Compound; Space group; lab value; Functional; Result
monoclinic C₅H₁₃N₃O₅; P2₁; -; r2SCAN+rVV10 shifted to the HSE06 gap; "refractive index n along [010] at λ = 589 nm 1.53; index of refraction at 589 nm for light polarized 6° from the c-axis 1.60; refractive index at 589 nm nearly normal to the bc plane 1.66"
tetragonal C₄H₆CuN₃; I4̄2d; -; r2SCAN+rVV10 shifted to the HSE06 gap; "n(E ⊥ c) at 589 nm 1.88; refractive index along the c axis at 589 nm 1.82"
trigonal KEr(SeO₄)₂; P3̄; -; r2SCAN shifted to the HSE06 gap; "n(E ⊥ c) at 589 nm 1.64; refractive index along the c axis at 589 nm 1.67"
orthorhombic InS; Immm; -; r2SCAN+rVV10 shifted to the HSE06 gap; "refractive index for 589 nm light polarised parallel to the a-axis 2.64; refractive index n along [010] at λ = 589 nm 3.01; refractive index along the c axis at 589 nm 3.19"
tetragonal BeO; P4₂/mnm; "BeO (hexagonal, P63mc): refractive index 1.719 (at 589 nm, in the basal plane, 298 K); BeO (wurtzite, P63mc): refractive index 1.732 (at 589 nm, along c)"; r2SCAN shifted to the HSE06 gap; "n(E ⊥ c) at 589 nm 1.67; refractive index along the c axis at 589 nm 1.66"
NHS7; Pnma; -; r2SCAN+rVV10 shifted to the HSE06 gap; "refractive index for 589 nm light polarised parallel to the a-axis 1.99; refractive index n along [010] at λ = 589 nm 2.35; refractive index along the c axis at 589 nm 2.43"
C14H26Mo2N3NaO17; P1; -; r2SCAN+U+rVV10 shifted to the HSE06 gap; "n(589 nm) at 33° from the a axis 1.73; 589 nm refractive index along an indicatrix axis inclined at 47° to b 1.79; index of refraction at 589 nm for light polarized 19° from the c-axis 1.87"
monoclinic C₁₃H₈ClCuN₅O; P2₁/m; -; r2SCAN+rVV10 shifted to the HSE06 gap; "n(589 nm) at 30° from the a axis 1.56; refractive index n along [010] at λ = 589 nm 2.00; index of refraction at 589 nm for light polarized 25° from the c-axis 2.10"
rhombohedral Na₂HF; R3̄m; -; r2SCAN shifted to the HSE06 gap; "n(E ⊥ c) at 589 nm 1.52; refractive index along the c axis at 589 nm 1.48"
monoclinic Ba₃Y₂MoO₉; C2/c; -; r2SCAN shifted to the HSE06 gap; "refractive index n along [010] at λ = 589 nm 2.18; index of refraction at 589 nm for light polarized 26° from the c-axis 2.18; n(589 nm) at 25° from the a axis 2.19"
triclinic Mg₂MnSbO₆; P1; -; r2SCAN+U shifted to the HSE06 gap; "n(589 nm) at 61° from the a axis 1.90; index of refraction at 589 nm for light polarized 21° from the c-axis 2.05; n(589 nm) at 35° from the a axis 2.08"
orthorhombic ScNbPt₂Sn₂; Pmn2₁; -; r2SCAN shifted to the HSE06 gap; "refractive index for 589 nm light polarised parallel to the a-axis 5.29; refractive index n along [010] at λ = 589 nm 5.30; refractive index along the c axis at 589 nm 5.54"
monoclinic GeNb₂O₆; Cc; -; r2SCAN shifted to the HSE06 gap; "index of refraction at 589 nm for light polarized 30° from the c-axis 2.43; refractive index n along [010] at λ = 589 nm 2.48; n(589 nm) at 30° from the a axis 2.64"
monoclinic Rb₃Cr₂PuSe₆; C2/m; -; r2SCAN+rVV10 shifted to the HSE06 gap; "index of refraction at 589 nm for light polarized perpendicular to the ab-plane 2.48; refractive index n along [010] at λ = 589 nm 3.11; refractive index for 589 nm light polarised parallel to the a-axis 3.12"
monoclinic BaZnMoF₇; P2₁/c; -; r2SCAN+U shifted to the HSE06 gap; "n(589 nm) at 38° from the a axis 1.61; refractive index n along [010] at λ = 589 nm 1.62; index of refraction at 589 nm for light polarized 41° from the c-axis 1.63"
NaTc2Br8; P-1; -; r2SCAN+rVV10 shifted to the HSE06 gap; "n(589 nm) at 24° from the a axis 2.25; 589 nm refractive index along an indicatrix axis inclined at 33° to b 2.67; index of refraction at 589 nm for light polarized 33° from the c-axis 2.80"